Computed values

[r2SCAN] Sc4MgRu3 in P4/mmm: C11 = 188 GPa, C12 = 99.6 GPa, C13 = 75.5 GPa, C33 = 172 GPa, C44 = 43.9 GPa, C66 = 70.2 GPa